| compound | symmetry | system | theory | remark | result |
|---|---|---|---|---|---|
| orthorhombic CSc4Se3 | Cmmm, No. 65 | - | DFT (r2SCAN) | - | elastic Debye temperature θD 467.6 K |
| rhombohedral Ni3RuSi5V3 | R3m, No. 160 | chromium at the vanadium position (site 2 of 3), substituted fraction x = 1/9 | DFT (PBEsol) | - | electronic DOS in a window of about ±0.4 eV centered on the Fermi energy 0.654 states/eV per atom; spin polarization near the Fermi level 2.81 %; net spin magnetisation per cell 2.495 μ_B; maximum atom-resolved spin moment 2.126 μ_B |
| LiScRhSb | F-43m | neutral Rh-on-Li antisite, 64-atom cell, from the pure elements | r²SCAN+D3(BJ) | - | energy of formation 1.1 eV |
| Mg5Au3 | P63/mcm | Li substituting for Mg (8-fold site), 1 in 20 | LAK | doubtful | electronic DOS in a window of about ±0.4 eV centered on the Fermi energy 0.294 states/eV per atom |
| orthorhombic Ag2In | Pnma, No. 62 | (010) face, film thickness 6.3 Å | DFT (PBEsol) | - | vacuum work function 4.1 eV |
| La3RhAg2In3 | P31m | neutral In-on-Ag antisite, 27-atom cell, from the pure elements | SevenNet-0 (machine-learned potential) | - | energy of formation -0.3 eV |
| SnGeBi4Te8 | P2/m | - | DFT-LDA | - | directionally averaged hole effective mass (harmonic mean) 0.318 m_e |
| cubic Cl6Rb2Re | Fm-3m, No. 225 | (111) face, film thickness 23.0 Å | DFT (r2SCAN) | not the ground state | ionisation energy 5.8 eV |
| HfFeGe | I4/mmm | - | OFR2 | - | magnetic moment 0.6 μ_B/atom |
| rhombohedral CuK4RbSb2 | R-3m, No. 166 | (11-20) face, film thickness 11.8 Å | DFT-LDA | - | ionisation energy 2.1 eV |
| Ag2AlGaCl2Br6 | P1 | - | HSEsol | - | calculated band-gap energy 4.3 eV |
| monoclinic Al8Mo2W | C2/m, No. 12 | - | DFT (PBEsol) | without LO-TO splitting | highest Γ-point phonon frequency 415 cm⁻¹ |